First-principles data

| formula | case | method | remark | binding energy (positive if bound) relative to 2 separate atoms of interstitial H 5.1 Å into the amorphous Al2O3 (Fermi level at the CBM of GaN) [eV] |
|---|---|---|---|---|
| V_O–2H complex near the Al2O3/GaN(0001) interface | interface 1, GaN (0001) (Ga face)/amorphous Al2O3, d = 1.1 Å into the Al2O3 | r²SCAN | one site in one model; not checked against measurements | 1.19 |